First-principles data

## defect-pyrochlore-type BiAlO3, stress-free, space group Cc
HSE06 on r2SCAN+rVV10 geometries results
remark: not checked against measurements; the defect-pyrochlore cell's phonons weren't tested
calculated VBM–CBM gap: 3.56 eV

## B-doped layered hexagonal Al0.67Sc0.33N (8.33% of cation sites, layers held flat), εxx = εyy = -3% referred to the wurtzite phase's (0001) plane, one SQS realization, Al28Sc16B4N48
HSE06 on r2SCAN+rVV10 geometries results
remark: this method missed its lab check
calculated VBM–CBM gap (counting any defect levels): 3.36 eV